DFT results

According to r²SCAN+rVV10, a free-standing (001) slab of tetragonal (P42/nmc) ZrO2 with 4 cation layers (indices based on a 3.6 × 3.6 × 5.2 Å unit cell, F substituted for 2 O per 26 Å² on each face, 2 F per O removed) (remark: not checked against measurements; the film left that phase as it relaxed, and what it became depends on the search) has an interlayer spacing between cation layers 1 and 2 (numbered from the surface, averaged over both faces) of 2.720 Å and an interlayer spacing between cation layers 2 and 3 (numbered from the surface, averaged over both faces) of 2.438 Å. At the r²SCAN+rVV10 level, an unsupported (010) nanosheet comprising 12 cationic layers of m-Hf0.5Zr0.5O2 (P21/c) (clean surfaces, Hf and Zr occupying alternate lattice planes) (remark: not checked against measurements) shows a cation sublattice layer spacing L1–L2 (L1 at the face with the higher vacuum level E_vac) of 2.395 Å, a cation sublattice layer spacing L2–L3 (L1 at the face with the higher vacuum level E_vac) of 2.647 Å, a cation sublattice layer spacing L3–L4 (L1 at the face with the higher vacuum level E_vac) of 2.594 Å, a cation sublattice layer spacing L4–L5 (L1 at the face with the higher vacuum level E_vac) of 2.611 Å, a cation sublattice layer spacing L5–L6 (L1 at the face with the higher vacuum level E_vac) of 2.604 Å and a cation sublattice layer spacing L6–L7 (L1 at the face with the higher vacuum level E_vac) of 2.606 Å. According to r²SCAN+rVV10, a free-standing (111) film of 3 cation layers cut from rhombohedral (R3) HfO2 (indexed on a 5.1 × 5.1 × 5.1 Å cell, bare, faces named by its polarization as cut) (remark: not checked against measurements; the film left that phase as it relaxed, and what it became depends on the search) has an interlayer spacing between cation layers 1 and 2 (numbered from the positively polarized surface) of 2.892 Å and an interlayer spacing between cation layers 2 and 3 (numbered from the positively polarized surface) of 2.892 Å.